Simulation summary

r²SCAN predicts that interstitial C in α-Al2O3 (R-3c) (net spin 0 μB at charge +4 and 1 μB at charge +3, in a metastable form at charge +4) (remark: the same atoms are lower as another defect; an unsure charge correction) has a mass-weighted displacement ΔQ between the charge states (+4/+3) of 1.78 amu^½ Å and a largest displacement of an atom between the charge states (+4/+3) of 0.28 Å. HSE06 on r2SCAN geometries gives an O atom (bonded to 2 In and 1 Ga; 3.78 Å from the defect) at an O vacancy (charge +2; the missing O was bonded to 1 In, 1 Ga and 1 Zn; nearest metals In at 1.8 Å, Zn at 2.1 Å, Ga at 2.5 Å, Zn at 2.8 Å and Zn at 3.1 Å) in a-InGaZnO$_4$ (low density, 5.24 g/cc) (remark: such values missed their lab check; a learned potential made the glass; includes a lasting rearrangement of the glass) a quadrupole coupling C_Q of ¹⁷O of 6.21 MHz. rev-vdW-DF2 gives the reaction Al(CH3CH(CH2)CH3)2F* → Al(CH3CH(CH2)CH3)2* + F* on Al/Co-terminated CoAl(110) (remark: this method puts whole depositions too far uphill) a reaction energy (each species adsorbed separately) of 0.50 eV. rev-vdW-DF2 predicts that NbCl5 adsorbed on bare Rh(111) (coverage 1.01 per nm², intact) (remark: at best metastable, as a reacted form is lower in r2SCAN+rVV10) has a shortest bond from adsorbate Nb to surface Rh of 2.44 Å. r2SCAN+rVV10 gives a full inhibitor layer of trimethoxy(propyl)silane (bound by Si(nPr)(OMe)3 → SiC5H13O2* + CH3O*) on amorphous MoO$_3$ with 4.1 × 10¹⁴ OH/cm² (model of Mo native oxide) (supercell area 1.46 nm², surface density 1.4 molecules per nm²) (remark: this method missed its lab check on layers' densities and losses; not fully relaxed; one patch of a glass that a learned potential made; the reference surface relaxed to a lower form) a mean reaction energy per molecule of -1.12 eV and a reaction energy of putting back the most weakly held molecule of -1.35 eV. r²SCAN gives a fluorine-on-oxygen substitution (FO) in rhombohedral LaAlO$_3$ (R$\bar{3}$c, #167) (q = +1) a Bader charge of La (one atom 2.9 Å from the defect's centre) of 2.16 e, a Bader charge of O (one atom 3.5 Å from the defect's centre) of -1.55 e and a Bader charge of O (mean over 2 atoms 3.8 Å from the defect's centre) of -1.57 e. ωB97M-V//r2SCAN+rVV10 gives the reaction SiMe2(tBu)(NMe2) → SiMe2(tBu)* + NMe2* (with further changes of bonds; SiMe2(tBu)(NMe2) = (tert-butyl)(dimethylamino)dimethylsilane) on amorphous HfO2 with 6.7 OH per nm² (1.19 nm² cell) (remark: r2SCAN+rVV10 missed its lab check on barriers; a lower path may exist; one patch of a glass that a learned potential made) an activation barrier (from the adsorbed state) of 2.09 eV and a transition-state energy (relative to the separated reactants) of 0.86 eV. scalar-relativistic PBE0 predicts that a pair of neutral I and Os atoms in vacuum (lowest-energy state found, with respect to the isolated atoms) (remark: not checked against measurements) has an interaction energy (0.9 Å apart) of 504.4 eV, an interaction energy (1 Å apart) of 320.8 eV and an interaction energy (1.1 Å apart) of 206.8 eV. GGA-PBEsol gives a periodic (001) heterostructure of alternating B1-phase MgO and BeO layers (P21 structure at zero stress, 3 + 1 cation planes per period, a ≤ b (pseudocubic)) (remark: not checked against measurements; functionals give different space groups) a mean polar displacement of Mg along a of 0.000 Å, a mean polar displacement of Mg along b of 0.080 Å, a mean polar displacement of Mg along c of 0.000 Å and an ionic polarization from formal charges of 27.4 μC/cm². r2SCAN on HSE06 geometries predicts that a tantalum interstitial (Ta$_{i}$) in beta-Si$_3$N$_4$ (charge +2, spin 3/2, about S6 symmetry, nucleus: Si with 4 N at 1.72 to 1.74 Å, 4.55 Å from the atom with the most spin, mean of 6 alike) (remark: the isotropic part lacks core polarization) has an isotropic ²⁹Si hyperfine coupling a of -0.43 MHz and an axial ²⁹Si hyperfine coupling b (A∥ = a + 2b) of 0.13 MHz. transition-state theory on optB88-vdW//r2SCAN+rVV10 predicts that the reaction HCOOH → CHO2* + H* (by C-H scission) on bare Cu(111) (0.88 nm² cell, gas at 10 Pa) (remark: r2SCAN+rVV10 missed its lab check on sticking probabilities; assumes that the H is carried off; with estimated vibrations) has a log10 of the net rate per site in s⁻¹, ignoring competing reactions (150 °C) of -7.4, a log10 of the net rate per site in s⁻¹, ignoring competing reactions (250 °C) of -5.8, a log10 of the net rate per site in s⁻¹, ignoring competing reactions (350 °C) of -4.6 and a log10 of the net rate per site in s⁻¹, ignoring competing reactions (450 °C) of -3.8. PBEsol on HSE06 geometries predicts that a carbon-on-oxygen substitution neighboring a carbon-on-oxygen substitution (CO–CO) in α-quartz SiO$_2$ (-1 charge state, S = 1/2, symmetry close to C1) has a net spin on all the C atoms of 0.71 electrons, a net spin on all the O atoms of 0.14 electrons and a net spin on all the Si atoms of 0.15 electrons. a collision-limit estimate on ωB97M-V//PBE0-D3(BJ) predicts that the gas-phase reaction Si(nPr)Cl3 → SiCl3 + nPr (remark: not checked against measurements) has a log10 of an upper bound on the high-pressure rate constant in s⁻¹ (200 °C) of -22.6, a log10 of an upper bound on the high-pressure rate constant in s⁻¹ (300 °C) of -15.1 and a log10 of an upper bound on the high-pressure rate constant in s⁻¹ (400 °C) of -9.9. r2SCAN+rVV10 predicts that HfCl$_4$ on H-terminated Ge(110), all top-layer Ge dangling bonds capped by H (not dissociated, surface concentration 0.74E14 cm-2) has a shortest nonbonded distance from adsorbate Hf to surface H of 2.84 Å and a largest change in Hf-Cl bond length on adsorption of 0.009 Å. transition-state theory on optB88-vdW//r2SCAN+rVV10 predicts that the reaction [CHO2]* + MoCl5 → Cl* + [CHO2]MoCl4* at a full inhibitor layer of HCOOH (bound by HCOOH → CHO2* + ½ H2; 7.4 per nm²), less one molecule per cell, on clean W(110) (cell footprint 1.48 nm², gas pressure set to 10 Pa) (remark: not checked against measurements; the product can fall back, so it assumes a further step that takes 1 s; with estimated vibrations) has a log10 of the net rate per site in s⁻¹, ignoring competing reactions (250 °C) of -3.0, a log10 of the net rate per site in s⁻¹, ignoring competing reactions (400 °C) of -2.9 and a log10 of the net rate per site in s⁻¹, ignoring competing reactions (550 °C) of -4.9. r2SCAN+rVV10 predicts that an inhibitor layer of FC6H4NH2 (bound by FC6H4NH2 → C6H5NF* + ½ H2) on bare Ru(0001) (1.57 nm² cell, 0.6 molecules per nm²) has a mean length of the N-Ru bonds to the surface of 2.11 Å, a mean length of the C-Ru bonds to the surface of 2.27 Å, a mean Bader charge of a molecule's largest adsorbed fragment of -0.71 e and a change in the cell's dipole moment from the uninhibited surface (positive if its positive end points outward) of 0.41 e Å.